Relaxed structures from a DFT study of interstitial O near the interface of HfO2/SiO2 on Si0.5Ge0.5(001) strained to Si

They can include metastable forms and reference structures, such as a clean host or a free molecule. Learned potentials proposed many of the starting structures, and made any amorphous part.

A periodic cell (Ge40H4Hf33O131Si82, charge -2), relaxed in r2SCAN:
290
Lattice="10.8885 0 0 0 10.8885 0 1.0953 -0.3708 38.3968" pbc="T T T"
O 8.315 8.109 0.02
Si 9.462 9.258 0.145
Si 4.034 3.848 0.168
Si 4.037 9.419 0.226
Si 1.6 1.728 0.276
Si 1.972 7.04 0.253
Si 7.485 1.791 0.434
Si 9.117 3.599 0.434
Si 7.214 6.959 0.35
Si 0.204 8.094 1.438
Si 2.834 0.075 1.49
Si 5.645 2.731 1.537
Ge 5.604 8.214 1.533
Si 8.478 0.028 1.574
Si 3.029 5.474 1.582
Ge 0.076 2.786 1.676
Si 8.311 5.397 1.673
Si 4.253 1.366 2.907
Si 9.763 6.776 2.934
Ge 1.543 9.502 2.884
Ge 7.019 9.588 2.948
Ge 1.554 4.183 2.985
Ge 4.325 6.823 3.034
Ge 9.757 1.302 3.111
Ge 6.933 4.069 3.056
Si 5.585 0.015 4.343
Si 2.92 2.729 4.307
Si 8.389 8.154 4.295
Si 8.359 2.719 4.417
Si 0.171 5.482 4.41
Si 2.924 8.208 4.354
Ge 5.644 5.46 4.493
Ge 0.262 10.823 4.455
Ge 1.622 1.394 5.804
Ge 6.976 1.35 5.761
Ge 4.191 4.077 5.801
Si 9.723 4.084 5.788
Ge 1.569 6.84 5.762
Ge 7.078 6.849 5.816
Si 4.276 9.538 5.769
Ge 9.675 9.489 5.792
Si 2.962 0.006 7.193
Si 8.349 0.012 7.17
Ge 5.62 2.731 7.194
Si 11.063 2.721 7.178
Si 8.409 5.44 7.205
Si 2.9 5.492 7.193
Si 5.618 8.169 7.166
Ge 11.075 8.155 7.223
Ge 4.271 1.369 8.637
Si 9.696 1.362 8.556
Ge 1.554 4.105 8.566
Ge 7.002 4.115 8.607
Si 4.273 6.813 8.577
Ge 7.021 9.501 8.553
Ge 1.574 9.556 8.606
Ge 9.718 6.791 8.667
Ge 5.684 -0.022 10
Si 11.002 -0.015 9.954
Si 8.359 2.703 9.966
Si 2.947 2.813 9.988
Si 5.595 5.464 9.994
Si 2.949 8.166 9.981
Si 8.354 8.186 10.028
Ge 11.106 5.424 10.084
Ge 1.533 1.387 11.225
Ge 7.056 1.334 11.427
Si 4.324 4.094 11.441
Ge 9.601 4.098 11.429
Ge 6.982 6.799 11.399
Ge 4.291 9.518 11.414
Si 9.71 9.519 11.424
Ge 1.635 6.842 11.464
Si 2.902 0.105 12.634
Ge 11.036 2.664 12.705
Si 5.691 2.712 12.789
Si 11.019 8.135 12.809
Si 8.366 -0.059 12.874
Si 3.039 5.496 12.872
Si 8.265 5.457 12.871
Ge 5.684 8.195 12.909
Ge 1.499 4.141 14.027
Ge 1.548 9.634 13.995
Si 4.233 1.381 14.088
Si 9.541 6.951 14.222
Ge 9.692 1.342 14.255
Ge 6.759 4.207 14.292
Ge 4.251 6.926 14.426
Ge 7.027 9.572 14.458
Si 2.629 2.566 15.329
Si 10.78 5.3 15.298
Si 8.565 3.079 15.398
Si 5.014 10.504 15.443
Si 0.516 0.247 15.486
Si 3.225 8.869 15.473
O 1.588 1.421 15.889
O 9.755 4.128 15.897
O 7.444 6.19 15.942
Si 7.88 7.84 16.024
Si 5.82 6.497 16.136
H 0.677 5.873 16.419
O 3.103 3.325 16.71
O 6.232 8.018 16.674
H 5.25 0.101 16.834
O 8.086 2.297 16.781
O 11.19 10.342 16.923
O 2.466 8.733 16.975
O 5.077 5.621 17.275
O 8.823 8.083 17.375
Si 1.263 9.402 17.838
Si 2.603 3.369 18.238
Si 7.839 2.762 18.29
O 6.443 3.589 18.317
O 1.074 3.958 18.377
O 10.059 5.925 18.361
Si 5.286 4.687 18.542
Si 9.78 7.511 18.527
O 11.202 8.282 18.535
O 9.22 3.485 18.81
O 2.685 1.88 18.855
Si 10.513 4.483 18.937
O 3.802 4.186 19.005
O 1.939 10.246 19.063
O 7.503 1.514 19.263
Si 2.08 0.768 19.828
O 5.913 5.575 19.752
O 9.046 7.719 20.012
O 0.596 1.324 20.234
O 6.725 10.09 20.325
O 10.745 4.694 20.532
Si 7.568 0.586 20.56
O 9.157 0.286 20.813
O 2.955 0.616 21.189
Si 6.41 5.161 21.219
Si 10.434 1.055 21.397
O 7.864 4.527 21.485
Si 9.235 7.983 21.587
Hf 6.054 8.784 21.604
O 5.324 4.113 21.855
O 6.41 6.638 21.924
O 7.085 1.256 21.952
O 3.305 5.757 22.021
O 10.382 8.966 21.973
Hf 9.773 4.475 22.148
O 10.077 2.425 22.273
O 4.207 8.23 22.259
O 7.882 8.553 22.405
O 2.847 3.159 22.524
O 9.378 6.582 22.464
O 1.599 7.706 22.487
Si 3.912 4.356 22.558
O 11.113 0.296 22.669
Si 3.059 7.186 22.718
O 5.482 10.243 22.892
Hf 3.151 1.043 23.094
O 11.327 4.826 23.496
Hf 0.741 9.243 23.464
O 2.638 9.965 23.614
Hf 7.616 6.625 23.694
Hf 6.612 0.857 23.831
O 4.917 1.935 23.895
O 1.622 1.814 24.1
O 3.866 4.584 24.218
O 6.499 4.994 24.185
Hf 10.467 1.542 24.292
O 8.44 1.972 24.346
O 8.891 4.867 24.328
O 3.38 7.197 24.394
O 5.919 7.601 24.435
Hf 4.494 9.187 24.445
Hf 1.867 3.828 24.526
O 11.506 7.835 24.998
Hf 10.461 6.043 25.071
O 8.768 7.466 25.143
O 10.67 10.598 25.068
O 6.253 10.154 25.216
Hf 5.072 5.916 25.341
O 3.746 0.333 25.408
Hf 7.538 3.599 25.358
O 11.022 3.072 25.605
O 1.406 5.484 25.818
O 6.6 1.674 25.864
Hf 4.562 2.193 26.029
O 2.74 3.012 26.257
O 5.618 4.006 26.3
Hf 2.192 7.321 26.348
O 3.748 8.772 26.359
O 6.735 6.269 26.679
O 3.788 6.024 26.859
O 8.633 9.774 26.861
O 9.825 6.001 26.953
Hf 6.846 -0.236 27.074
Hf 8.328 7.59 27.126
Hf 10.555 10.415 27.121
O 1.485 0.77 27.191
O 1.313 9.118 27.208
Hf 3.059 10.475 27.233
O 8.029 3.754 27.252
O 9.954 1.447 27.371
Hf 0.971 2.711 27.496
O 4.726 0.907 27.689
O 6.52 8.826 27.888
Hf 6.541 4.912 28.238
O 1.978 6.908 28.414
O 10.002 7.953 28.362
O 7.295 1.136 28.519
O 10.42 3.909 28.54
Hf 8.908 2.49 28.711
O 2.262 3.801 28.661
O 4.924 3.694 28.831
Hf 3.414 5.473 28.837
O 8.057 6.166 28.896
Hf 9.989 5.852 29.083
O 5.256 6.4 29.188
O 2.804 9.719 29.206
O 10.653 10.335 29.209
Hf 0.866 8.51 29.314
Hf 5.623 1.881 29.53
O 0.955 1.867 29.682
O 7.328 3.461 29.74
Hf 5.792 8.337 29.715
O 5.442 10.494 29.999
O 3.754 1.507 30.224
O 11.1 6.933 30.448
Hf 2.388 2.972 30.532
O 9.309 1.876 30.607
O 2.93 5.118 30.722
O 7.41 8.205 30.691
Hf 10.93 0.488 30.917
Hf 3.637 10.366 30.854
O 9.565 4.661 31.066
O 4.433 8.473 31.22
O 0.944 9.357 31.223
O 5.876 2.502 31.569
Hf 7.956 3.238 31.727
O 1.975 0.85 31.93
O 1.081 3.681 31.983
Si 10.601 4.495 32.285
Si 7.737 8.396 32.261
O 3.527 3.376 32.401
O 7.099 4.925 32.396
O 9.197 7.833 32.523
Hf 11.191 7.863 32.477
O 9.906 0.087 32.605
O 2.417 7.208 32.59
O 7.489 9.944 32.633
Si 4.858 2.596 32.845
Hf 2.536 5.178 32.794
O 7.827 1.694 32.948
O 11.259 5.805 32.952
O 3.237 9.831 33.028
O 6.526 7.584 33.076
Si 8.432 0.238 33.248
O 4.287 1.108 33.203
Si 2.773 0.469 33.32
O 4.75 5.939 33.265
Hf 4.08 7.945 33.289
O 9.779 3.572 33.376
Si 6.4 5.931 33.416
O 5.465 3.315 34.175
O 11.212 8.721 34.259
O 1.943 0.769 34.632
O 2.469 5.192 34.749
O 7.21 5.832 34.825
O 8.28 0.055 34.867
Si 10.001 3.423 35.045
O 3.441 7.606 35.14
O 11.528 2.87 35.371
O 3.504 2.535 35.631
O 8.797 2.501 35.562
O 9.666 4.91 35.563
O 9.28 7.46 35.554
Si 5.132 2.792 35.708
Si 10.775 8.135 35.696
O 6.21 1.555 35.825
Si 1.976 1.946 35.763
Si 8.514 6.049 35.79
Si 2.466 6.444 35.775
Si 7.823 1.231 35.881
O 11.843 6.968 36.033
O 5.467 3.791 36.947
O 10.841 9.209 36.936
O 1.888 1.243 37.212
O 2.883 5.872 37.231
O 7.906 5.952 37.285
O 8.163 0.766 37.372
H 5.732 9.592 37.372
H 10.677 3.625 37.486
O 4.016 7.925 38.19
O 3.943 2.365 38.369

A periodic cell (Ge40H4Hf33O131Si82), relaxed in r2SCAN:
290
Lattice="10.8885 0 0 0 10.8885 0 1.0953 -0.3708 38.3968" pbc="T T T"
O 2.811 2.789 0.007
O 8.272 8.169 0.046
Si 9.433 9.304 0.134
Si 4.006 3.894 0.162
Si 1.939 7.084 0.244
Si 3.995 9.473 0.216
Si 1.566 1.773 0.273
Si 7.183 7.002 0.339
Si 7.458 1.843 0.427
Si 9.086 3.655 0.429
Si 0.168 8.14 1.433
Si 2.799 0.127 1.491
Si 5.615 2.784 1.537
Ge 5.564 8.26 1.514
Si 8.45 0.081 1.564
Si 2.999 5.525 1.576
Ge 10.926 2.833 1.669
Si 8.276 5.448 1.675
Si 4.215 1.421 2.901
Si 9.722 6.832 2.93
Ge 1.5 9.556 2.878
Ge 6.974 9.646 2.922
Ge 1.513 4.24 2.967
Ge 4.282 6.885 3.024
Ge 9.713 1.361 3.105
Ge 6.89 4.132 3.057
Si 5.543 0.066 4.329
Si 2.874 2.788 4.29
Si 8.339 8.219 4.274
Si 2.881 8.266 4.347
Ge 0.217 -0.008 4.445
Si 8.316 2.778 4.41
Si 0.131 5.534 4.397
Ge 5.596 5.528 4.489
Ge 6.93 1.402 5.745
Ge 1.526 6.892 5.748
Ge 1.57 1.461 5.79
Ge 4.143 4.135 5.784
Si 9.677 4.148 5.776
Ge 7.022 6.936 5.805
Ge 9.624 9.547 5.774
Si 4.226 9.602 5.761
Si 2.906 0.073 7.174
Si 8.302 0.071 7.154
Ge 5.568 2.783 7.167
Si 11.013 2.785 7.169
Si 2.855 5.547 7.181
Si 8.352 5.518 7.169
Ge 11.023 8.209 7.196
Si 5.566 8.25 7.175
Si 9.642 1.421 8.538
Ge 4.213 1.436 8.618
Ge 1.506 4.165 8.561
Ge 6.943 4.193 8.555
Si 4.22 6.872 8.564
Ge 9.653 6.856 8.638
Ge 1.512 9.618 8.573
Ge 6.969 9.596 8.57
Si 10.948 0.042 9.931
Si 8.3 2.8 9.909
Si 2.878 8.228 9.945
Ge 5.621 0.082 10.018
Si 2.894 2.865 9.983
Si 5.544 5.512 9.968
Si 8.306 8.252 10.013
Ge 11.037 5.492 10.052
Ge 1.482 1.426 11.211
Ge 6.967 1.532 11.411
Ge 9.581 4.118 11.397
Si 4.237 4.197 11.432
Ge 6.936 6.842 11.366
Ge 1.528 6.926 11.423
Ge 4.231 9.563 11.375
Si 9.63 9.608 11.412
Si 2.843 0.124 12.609
Ge 10.996 2.684 12.704
Si 8.299 0.127 12.78
Si 8.261 5.508 12.812
Si 2.914 5.581 12.821
Si 10.98 8.251 12.804
Si 5.562 2.834 12.856
Ge 5.591 8.188 12.855
Ge 1.494 4.133 14.016
Ge 1.553 9.656 14.035
Si 4.128 1.409 14.083
Si 9.642 6.857 14.168
Ge 6.797 9.829 14.202
Ge 9.696 1.328 14.258
Ge 6.927 4.172 14.315
Ge 4.17 6.921 14.386
Si 10.846 5.269 15.345
Si 2.561 2.558 15.364
Si 0.486 0.216 15.542
Si 8.663 3.019 15.5
Si 3.217 8.844 15.51
O 7.974 9.322 15.489
Si 4.917 10.574 15.46
Si 5.836 5.839 15.657
O 1.491 1.451 15.929
Si 8.346 7.814 15.897
O 9.761 4.163 15.957
O 6.99 6.925 16.021
H 0.705 5.919 16.444
O 3.126 3.282 16.708
H 5.305 0.148 16.822
O 8.17 2.235 16.842
O 2.482 8.711 16.996
O 11.193 10.283 16.957
O 5.193 5.431 17.093
O 9.002 7.86 17.381
Si 1.295 9.38 17.899
Si 2.691 3.322 18.269
O 6.576 3.589 18.312
Si 7.929 2.705 18.371
O 1.166 3.894 18.411
O 10.202 5.826 18.445
Si 5.386 4.663 18.49
Si 9.909 7.399 18.624
O 11.297 8.227 18.604
O 2.794 1.84 18.883
O 9.335 3.388 18.852
O 3.906 4.17 18.956
Si 10.626 4.385 19.042
O 1.991 10.249 19.069
O 7.509 1.47 19.302
O 5.967 5.607 19.672
Si 2.15 0.756 19.878
O 9.103 7.661 20.033
O 0.667 1.327 20.257
O 6.771 10.039 20.335
Si 7.624 0.523 20.595
O 10.849 4.598 20.618
O 9.229 0.261 20.762
O 3.022 0.573 21.22
Si 6.448 5.182 21.165
Si 10.479 1.035 21.405
O 7.901 4.529 21.404
Si 9.272 7.961 21.617
Hf 6.075 8.781 21.664
O 5.352 4.14 21.794
O 6.454 6.644 21.886
O 7.17 1.183 21.992
O 3.319 5.743 22.013
O 10.421 8.951 21.962
Hf 9.775 4.438 22.197
O 4.219 8.215 22.228
O 10.082 2.392 22.277
O 7.925 8.543 22.427
O 2.91 3.13 22.514
Si 3.951 4.35 22.543
O 9.407 6.556 22.476
O 1.617 7.689 22.491
O 11.142 0.275 22.677
Si 3.079 7.174 22.715
O 5.472 10.257 22.92
Hf 3.207 1.028 23.136
O 11.348 4.801 23.504
Hf 0.766 9.227 23.477
O 2.66 9.944 23.631
Hf 7.64 6.621 23.705
Hf 6.645 0.837 23.878
O 4.967 1.943 23.92
O 1.653 1.806 24.092
O 3.899 4.582 24.202
O 6.525 4.99 24.172
Hf 10.497 1.527 24.308
O 8.915 4.845 24.318
O 8.467 1.967 24.365
O 3.407 7.194 24.391
O 5.939 7.603 24.401
Hf 1.903 3.819 24.528
Hf 4.504 9.182 24.471
O 11.526 7.818 25.005
Hf 10.487 6.026 25.082
O 8.791 7.449 25.145
O 10.692 10.584 25.074
O 6.275 10.141 25.238
Hf 5.092 5.91 25.334
O 3.77 0.333 25.401
Hf 7.557 3.591 25.367
O 11.053 3.061 25.607
O 1.435 5.471 25.819
O 6.633 1.661 25.893
Hf 4.594 2.19 26.061
O 2.772 3.003 26.254
O 5.64 4.001 26.285
Hf 2.212 7.31 26.358
O 3.767 8.768 26.372
O 6.754 6.263 26.668
O 3.814 6.017 26.856
O 8.651 9.764 26.869
O 9.846 5.988 26.958
Hf 6.871 -0.248 27.103
Hf 8.349 7.581 27.134
Hf 10.571 10.411 27.133
O 1.501 0.767 27.188
O 1.331 9.113 27.211
Hf 3.069 10.47 27.244
O 8.047 3.752 27.258
O 9.968 1.443 27.375
Hf 0.987 2.707 27.504
O 4.737 0.89 27.697
O 6.538 8.812 27.898
Hf 6.558 4.911 28.239
O 1.997 6.9 28.416
O 10.024 7.944 28.362
O 7.311 1.128 28.539
O 10.438 3.905 28.546
Hf 8.925 2.487 28.721
O 2.284 3.788 28.664
O 4.948 3.673 28.805
Hf 3.43 5.464 28.839
O 8.073 6.168 28.892
Hf 10.005 5.847 29.093
O 5.273 6.386 29.193
O 2.816 9.72 29.207
O 10.665 10.33 29.215
Hf 0.883 8.507 29.319
Hf 5.64 1.879 29.546
O 0.966 1.86 29.683
O 7.342 3.462 29.744
Hf 5.803 8.328 29.726
O 5.452 10.487 30.003
O 3.769 1.508 30.236
Hf 2.393 2.966 30.542
O 11.115 6.933 30.455
O 9.322 1.881 30.618
O 2.944 5.113 30.723
O 7.421 8.206 30.7
Hf 10.938 0.486 30.926
Hf 3.647 10.366 30.859
O 9.572 4.671 31.066
O 4.437 8.47 31.224
O 0.957 9.361 31.227
O 5.882 2.511 31.577
Hf 7.964 3.245 31.733
O 1.982 0.86 31.936
O 1.085 3.69 31.986
Si 10.607 4.507 32.285
Si 7.744 8.401 32.27
O 3.527 3.379 32.411
O 7.103 4.931 32.402
O 9.202 7.836 32.537
Hf 11.195 7.869 32.478
O 9.912 0.09 32.615
O 2.422 7.215 32.595
O 7.494 9.948 32.646
Si 4.861 2.605 32.85
Hf 2.542 5.187 32.795
O 7.833 1.703 32.958
O 11.263 5.813 32.959
O 3.246 9.842 33.033
O 6.526 7.59 33.081
O 4.294 1.12 33.224
Si 8.437 0.244 33.255
Si 2.781 0.479 33.326
O 4.748 5.944 33.27
Hf 4.085 7.955 33.29
O 9.777 3.587 33.376
Si 6.398 5.938 33.416
O 5.462 3.334 34.18
O 11.217 8.735 34.262
O 1.945 0.783 34.636
O 2.459 5.206 34.757
O 7.204 5.843 34.831
O 8.279 0.072 34.879
Si 9.994 3.443 35.04
O 3.441 7.621 35.147
O 11.518 2.888 35.382
O 8.791 2.526 35.573
O 9.663 4.928 35.569
O 9.276 7.48 35.568
O 3.496 2.554 35.651
Si 5.123 2.814 35.706
Si 10.772 8.155 35.693
O 6.201 1.58 35.838
Si 1.967 1.966 35.757
Si 8.51 6.067 35.783
Si 2.458 6.464 35.77
Si 7.814 1.256 35.876
O 11.84 6.996 36.056
O 10.823 9.238 36.935
O 5.45 3.816 36.953
O 1.867 1.272 37.217
O 2.874 5.898 37.238
O 7.9 5.978 37.286
O 8.141 0.802 37.38
H 5.691 9.653 37.369
H 10.661 3.698 37.494
O 3.964 7.987 38.2

A periodic cell (Ge40H4Hf33O131Si82, charge -1, net moment 1 μB), relaxed in r2SCAN:
290
Lattice="10.8885 0 0 0 10.8885 0 1.0953 -0.3708 38.3968" pbc="T T T"
O 8.291 8.15 0.023
Si 9.449 9.289 0.135
Si 4.022 3.879 0.162
Si 4.014 9.457 0.221
Si 1.584 1.76 0.273
Si 7.2 6.989 0.341
Si 1.959 7.073 0.251
Si 7.474 1.829 0.434
Si 9.103 3.639 0.43
Si 0.183 8.127 1.437
Si 2.814 0.112 1.49
Si 5.627 2.771 1.54
Ge 5.585 8.249 1.519
Si 8.471 0.064 1.564
Si 3.02 5.508 1.576
Ge 0.057 2.823 1.67
Si 8.291 5.433 1.673
Si 4.228 1.41 2.899
Si 9.736 6.818 2.928
Ge 1.513 9.545 2.881
Ge 6.997 9.635 2.926
Ge 1.531 4.229 2.97
Ge 4.3 6.871 3.025
Ge 9.731 1.348 3.105
Ge 6.903 4.12 3.059
Si 5.546 0.045 4.32
Si 2.893 2.774 4.285
Si 8.361 8.204 4.27
Si 2.895 8.252 4.34
Si 8.329 2.762 4.404
Si 0.135 5.515 4.394
Ge 0.233 -0.017 4.451
Ge 5.613 5.518 4.494
Ge 6.937 1.386 5.737
Ge 1.535 6.877 5.742
Ge 1.591 1.454 5.796
Ge 4.154 4.122 5.783
Si 9.682 4.131 5.777
Ge 7.04 6.931 5.812
Ge 9.637 9.534 5.775
Si 4.233 9.588 5.758
Si 8.308 0.053 7.149
Si 2.923 0.051 7.173
Ge 5.574 2.766 7.166
Si 11.011 2.768 7.168
Si 2.86 5.529 7.176
Si 8.364 5.497 7.17
Si 5.563 8.237 7.174
Ge 11.032 8.194 7.195
Si 9.639 1.41 8.533
Ge 4.217 1.422 8.618
Ge 1.506 4.151 8.556
Ge 6.948 4.179 8.554
Ge 9.657 6.845 8.636
Si 4.218 6.86 8.557
Ge 1.522 9.608 8.569
Ge 6.968 9.584 8.566
Si 10.935 0.018 9.917
Si 8.303 2.782 9.902
Si 2.883 8.214 9.935
Ge 5.622 0.067 10.02
Si 2.891 2.848 9.977
Si 5.531 5.489 9.959
Si 8.304 8.238 10.005
Ge 11.039 5.479 10.05
Ge 1.473 1.404 11.199
Ge 6.971 1.52 11.414
Ge 9.578 4.103 11.392
Si 4.228 4.178 11.431
Ge 6.928 6.826 11.355
Ge 1.531 6.919 11.422
Ge 4.226 9.547 11.373
Si 9.621 9.596 11.407
Si 2.832 0.105 12.602
Ge 10.989 2.665 12.696
Si 8.298 0.104 12.777
Si 8.252 5.492 12.801
Si 2.909 5.562 12.819
Ge 5.586 8.17 12.85
Si 10.966 8.238 12.797
Si 5.548 2.815 12.851
Ge 1.482 4.119 14.011
Ge 1.54 9.642 14.033
Si 4.113 1.394 14.077
Si 9.625 6.847 14.158
Ge 6.788 9.817 14.196
Ge 9.687 1.314 14.255
Ge 6.915 4.157 14.304
Ge 4.16 6.909 14.383
Si 10.829 5.256 15.334
Si 2.548 2.541 15.358
Si 0.476 0.204 15.541
Si 8.652 3.009 15.488
Si 3.204 8.829 15.506
O 7.943 9.305 15.507
Si 4.901 10.558 15.451
Si 5.828 5.821 15.65
O 1.478 1.44 15.94
Si 8.332 7.797 15.893
O 9.748 4.152 15.962
O 6.986 6.895 16.039
H 0.688 5.905 16.436
O 3.121 3.263 16.706
H 5.286 0.129 16.816
O 8.159 2.228 16.837
O 2.472 8.691 17
O 11.186 10.274 16.964
O 5.186 5.406 17.09
O 8.999 7.843 17.378
Si 1.288 9.366 17.897
Si 2.688 3.303 18.264
O 6.569 3.57 18.332
Si 7.925 2.689 18.365
O 1.162 3.872 18.415
Si 5.378 4.646 18.488
O 10.203 5.812 18.453
Si 9.904 7.386 18.619
O 11.288 8.218 18.613
O 2.795 1.824 18.888
O 9.328 3.373 18.856
O 3.898 4.153 18.958
Si 10.622 4.367 19.038
O 1.986 10.231 19.075
O 7.514 1.449 19.297
O 5.956 5.592 19.674
Si 2.15 0.738 19.878
O 9.096 7.642 20.032
O 0.669 1.312 20.262
O 6.774 10.018 20.331
Si 7.628 0.503 20.588
O 10.846 4.577 20.618
O 9.232 0.239 20.76
O 3.021 0.557 21.223
Si 6.444 5.163 21.161
Si 10.479 1.017 21.404
O 7.898 4.51 21.405
Si 9.269 7.94 21.614
Hf 6.076 8.76 21.657
O 5.351 4.12 21.795
O 6.452 6.623 21.887
O 7.175 1.162 21.987
O 3.318 5.723 22.017
O 10.419 8.929 21.963
Hf 9.773 4.418 22.194
O 4.218 8.195 22.225
O 10.079 2.372 22.278
O 7.924 8.522 22.426
O 2.908 3.112 22.517
Si 3.951 4.329 22.546
O 9.405 6.536 22.476
O 1.616 7.669 22.492
O 11.138 0.254 22.678
Si 3.08 7.155 22.715
O 5.482 10.231 22.915
Hf 3.208 1.011 23.14
O 11.345 4.78 23.504
Hf 0.766 9.208 23.476
O 2.659 9.924 23.627
Hf 7.638 6.602 23.704
Hf 6.652 0.816 23.873
O 4.977 1.924 23.909
O 1.649 1.787 24.093
O 3.9 4.56 24.205
O 6.522 4.971 24.173
Hf 10.496 1.507 24.308
O 8.911 4.828 24.319
O 8.468 1.95 24.363
O 3.407 7.175 24.39
O 5.938 7.584 24.402
Hf 1.902 3.798 24.529
Hf 4.504 9.166 24.469
O 11.524 7.8 25.004
Hf 10.485 6.008 25.08
O 8.79 7.433 25.143
O 10.692 10.565 25.076
O 6.271 10.123 25.239
Hf 5.092 5.893 25.336
O 3.769 0.316 25.392
Hf 7.553 3.572 25.367
O 11.051 3.043 25.607
O 1.434 5.455 25.817
O 6.632 1.644 25.89
Hf 4.588 2.174 26.045
O 2.765 2.988 26.26
O 5.639 3.986 26.291
Hf 2.21 7.294 26.358
O 3.767 8.749 26.37
O 6.753 6.249 26.667
O 3.812 6.002 26.857
O 8.646 9.753 26.868
O 9.848 5.975 26.957
Hf 6.856 -0.261 27.104
Hf 8.347 7.571 27.132
Hf 10.566 10.393 27.134
O 1.5 0.75 27.189
O 1.33 9.097 27.209
Hf 3.071 10.456 27.238
O 8.048 3.738 27.255
O 9.969 1.427 27.374
Hf 0.988 2.69 27.505
O 4.747 0.873 27.69
O 6.542 8.792 27.898
Hf 6.559 4.897 28.239
O 1.997 6.886 28.415
O 10.024 7.934 28.358
O 7.315 1.114 28.538
O 10.438 3.891 28.544
Hf 8.925 2.472 28.718
O 2.282 3.778 28.666
O 4.943 3.673 28.819
Hf 3.434 5.449 28.842
O 8.075 6.156 28.89
Hf 10.007 5.833 29.089
O 5.276 6.376 29.192
O 2.815 9.706 29.204
O 10.666 10.316 29.216
Hf 0.885 8.493 29.318
Hf 5.639 1.867 29.536
O 0.968 1.847 29.682
O 7.344 3.45 29.74
Hf 5.806 8.315 29.726
O 5.454 10.473 29.999
O 3.769 1.493 30.226
Hf 2.397 2.954 30.54
O 11.115 6.92 30.45
O 9.325 1.867 30.615
O 2.943 5.102 30.724
O 7.425 8.195 30.699
Hf 10.941 0.473 30.925
Hf 3.649 10.352 30.855
O 9.576 4.657 31.062
O 4.439 8.457 31.221
O 0.961 9.346 31.226
O 5.885 2.497 31.571
Hf 7.967 3.231 31.731
O 1.987 0.845 31.932
O 1.088 3.672 31.985
Si 10.61 4.49 32.283
Si 7.749 8.387 32.27
O 3.532 3.364 32.406
O 7.106 4.918 32.396
O 9.207 7.82 32.532
Hf 11.201 7.854 32.48
O 9.915 0.079 32.613
O 2.426 7.2 32.593
O 7.5 9.933 32.647
Si 4.868 2.591 32.847
Hf 2.545 5.171 32.798
O 7.834 1.686 32.951
O 11.268 5.797 32.955
O 3.25 9.827 33.03
O 6.531 7.575 33.078
O 4.301 1.104 33.213
Si 8.441 0.231 33.256
Si 2.786 0.465 33.323
O 4.754 5.93 33.268
Hf 4.089 7.939 33.29
O 9.779 3.572 33.373
Si 6.404 5.923 33.415
O 5.47 3.32 34.174
O 11.221 8.723 34.257
O 1.952 0.77 34.632
O 2.47 5.194 34.756
O 7.213 5.828 34.826
O 8.285 0.061 34.878
Si 10 3.429 35.041
O 3.446 7.608 35.142
O 11.526 2.873 35.37
O 3.504 2.542 35.633
O 8.795 2.512 35.565
O 9.67 4.916 35.561
O 9.282 7.467 35.555
Si 5.131 2.801 35.704
Si 10.777 8.143 35.692
O 6.207 1.564 35.829
Si 1.976 1.952 35.756
Si 8.517 6.056 35.784
Si 2.465 6.451 35.774
Si 7.82 1.243 35.881
O 11.844 6.978 36.041
O 5.463 3.805 36.944
O 10.837 9.225 36.93
O 1.88 1.26 37.212
O 2.88 5.89 37.239
O 7.909 5.967 37.283
O 8.15 0.794 37.382
H 5.708 9.638 37.371
H 10.67 3.68 37.489
O 3.989 7.968 38.189
O 3.924 2.402 38.379
